First-principles data

C1 Mg1 Sc2 (P3m1, #156) by r2SCAN => density 2.70 g/cm³, energy above competing phases 63 meV/atom, cohesive energy 4.73 eV/atom, states at Fermi level 0.40 per eV per atom
Ba1 Cu3 K1 O6 (Cmcm, #63) by r²SCAN+U => density 4.27 g/cm³, energy above competing phases 36 meV/atom
P1 Si1 Ti1 (P4/nmm, #129) by r2SCAN => density 4.02 g/cm³, cohesive energy 4.95 eV/atom, states at Fermi level 0.33 per eV per atom
Bi1 K1 Mo1 O8 W1 (C2, #5) by r²SCAN+rVV10 => density 6.37 g/cm³, cohesive energy 5.52 eV/atom
Cu1 Gd1 Hg30 S24 Se8 (Cm, #8) by r²SCAN+rVV10 => density 7.55 g/cm³, energy above competing phases 60 meV/atom, cohesive energy 2.24 eV/atom
LaCo9Ge4 (I4/mcm) by r2SCAN => density 8.52 g/cm³, energy above competing phases 25 meV/atom, cohesive energy 4.62 eV/atom, states at Fermi level 0.61 per eV per atom
O15 Ta2 V4 (P4/n, #85) by r2SCAN => density 5.04 g/cm³, energy above competing phases 37 meV/atom, cohesive energy 6.35 eV/atom
cubic double perovskite Ba2CeIrO6 by r²SCAN+U => density 7.78 g/cm³, energy above competing phases -4 meV/atom, states at Fermi level 0.37 per eV per atom
Al1 Ga2 Hf1 (P-3m1, #164) by r2SCAN => density 8.56 g/cm³, energy above competing phases 64 meV/atom, cohesive energy 4.29 eV/atom, states at Fermi level 0.37 per eV per atom
Se1 Ta2 (P4/nmm, #129) by r²SCAN+rVV10 => density 12.94 g/cm³, cohesive energy 7.00 eV/atom, states at Fermi level 0.621 per eV per atom
Fe3 Ge1 Si3 (Pmma, #51) by r2SCAN => density 6.75 g/cm³, energy above competing phases 81 meV/atom, cohesive energy 4.71 eV/atom, states at Fermi level 0.21 per eV per atom
Ca8 N6 Sr1 (C2/m, #12) by r2SCAN => density 3.11 g/cm³, cohesive energy 4.04 eV/atom